Calculated properties

Calculations on Hf₃SSe₅ in Cm with GLLB-SC yield a calculated E_gap of 1.32 eV.

With r²SCAN+rVV10, we obtain for a freestanding sheet of MgTeMoO₆ in P2₁2₁2 (1 ML) an average nearest-neighbor distance of 1.840 Å, a separation of the outermost nuclei along the surface normal of 7.553 Å, an a of 4.988 Å and a cell length b of 5.275 Å.

With HSE06, we obtain for the neutral V_In defect (next to 2 Cl and 4 I) in In₄ClI₃ in Cmmm (32-site supercell) (remark: doubtful: the cell's symmetry or starting geometry may have kept it from a lower structure) a calculated widest gap in the density of states around E_F of 1.714 eV and a calculated energy gap between occupied and unoccupied states of 0.000 eV.

Calculations on the Ti_Ta defect (5-fold site) in KTaO₃ (potassium tantalate) in C2/m (25% Ti doping) with PBEsol yield a total spin moment m_s of the cell of 1 μB and a maximum site-projected spin moment of 0.212 μB.

With HSE06, we obtain for Tl2PbHfS4 in C2/c a calculated widest gap in the density of states around E_F of 1.427 eV and a calculated energy gap between occupied and unoccupied states of 1.427 eV.

With MS0, we obtain for the Hf_Zr defect (8-fold site) in Zr₅Ge₃N in P6₃/mcm (5% Hf doping) a DOS near E_F (about ±0.4 eV) of 0.432 states/eV per atom.

With PBEsol, we obtain for InRh₂Y₂ (010) in Immm (film 11.6 angstroms in thickness) a surface formation energy of 1.59 J/m^2.

With HSE06, we obtain for the (001) surface of TiCuB in Cmcm (4.5 Å film) (remark: doubtful: it includes the strain energy of another functional's geometry) a surface formation energy of 2.87 J/m^2.

Calculations on IrCs₂OCl₅ in Cmcm with SevenNet-0 (machine-learned potential) (remark: doubtful: it relaxed to a cell whose proportions differ from the given one's by over 8%) yield a cell volume per atom of 30.9 A^3/atom.

Calculations on Sc₂Y₂La (101) in P4/mbm (film 11.5 angstroms in thickness) with AM05 yield a DOS near E_F (about ±0.2 eV) of 1.723 states/eV per atom.

With EV93, we obtain for a sheet of WMo4S5Se5 in Cm (2 layers) (remark: doubtful) an ionization potential of 5.04 eV.

Calculations on a neutral In-on-Ga antisite (site 1 of 4) in MgIn2Ga9 in P4/mmm (24-atom cell, from the pure elements) with HSE06 (remark: doubtful: it includes the strain energy of another functional's geometry) yield a formation energy of 0.34 eV.

Calculations on MnTiF6 in Fm-3m with LDA yield a maximum site-projected spin moment of 4.755 μB.

With LDA, we obtain for ScTl2BiSe4 in P2/m a calculated energy gap between occupied and unoccupied states of 0.189 eV.

With PBEsol+DMFT, we obtain for Co4PdPt5Ni2 in P1 a calculated E_gap of 0.00 eV.

Calculations on a (112̄0)-cut slab of NbCaB₄ (roughly 8 angstroms thick) with TASK yield a calculated E_gap of 0.00 eV.

With evGW0@PBEsol, we obtain for IrSbS in Pca2₁ a calculated direct band gap of 2.116 eV.

With HISS, we obtain for BaNiCu2 in R-3m a calculated E_gap of 0.00 eV.

With r2SCAN, we obtain for Fe₆Ge₂P (101̄0) in P6̄2m (film 16.4 angstroms in thickness) a net magnetization of 1.49 Bohr magnetons per atom.

Calculations on Al₂MoTi₃ in P3̄m1 with MS0 (remark: doubtful: it includes the strain energy of another functional's geometry) yield a formation enthalpy of -0.40 eV/atom.

With r²SCAN+rVV10, we obtain for TaTiO₄ (001) in P2/c (film 10.0 angstroms in thickness) a net magnetization of 0.17 Bohr magnetons per atom.

Calculations on Mn₃Ge (101̄1) in P6₃/mmc (film 6.0 angstroms in thickness) with HISS (remark: doubtful: it includes the strain energy of another functional's geometry) yield a surface formation energy of 0.98 J/m^2.

Calculations on the Ga_Al defect (site 1 of 2) in Al₃Cu in I4/mmm (1/24 substitution) with HSE06 yield a ΔE_sub of 0.04 eV.

With HSE06, we obtain for AlPdTi (101̄0) in P6₃/mmc (film 11.5 angstroms in thickness) a work function Φ of 4.89 eV.

Calculations on the W_Ir defect in B2 AlIr in Pm3̄m (1/16 substitution) with r2SCAN yield an a of 3.000 Å, a doped-site bond distance d_avg, averaged over the 8 nearest neighbours of 2.584 Å and a change in cell volume per atom of 0.623 %.

Calculations on Ca₃SiO₄Br₂ (110) in P1̄ (film 8.8 angstroms in thickness) with r2SCAN yield an ionization potential of 6.10 eV.

With r2SCAN, we obtain for Ni₂TiZrGe₂ (112̄0) in R3m (film 4.0 angstroms in thickness) a calculated E_gap of 0.28 eV.

Calculations on Mo₃WP₆Sb₂ in Cm with GAM yield a formation enthalpy of -0.02 eV/atom.

With PBEsol+U, we obtain for PuOF in P4/nmm (remark: doubtful: the result may have an error that comes from the set-up or the analysis) a maximum site-projected spin moment of 4.323 μB.

With HSE12s, we obtain for NbLaBa₂O₆ in C2/m a calculated widest gap in the density of states around E_F of 4.803 eV and a calculated energy gap between occupied and unoccupied states of 4.803 eV.

With PET-MAD-S 1.6+D3(BJ) (machine-learned potential), we obtain for a freestanding sheet of Hf₃S₂Se₂Te₂ in C2 (1 ML) an energy of cleavage of 0.34 J/m^2.

With LDA, we obtain for TiAgCuAl in P4mm (remark: doubtful: it includes the strain energy of another functional's geometry) a formation enthalpy of -0.16 eV/atom.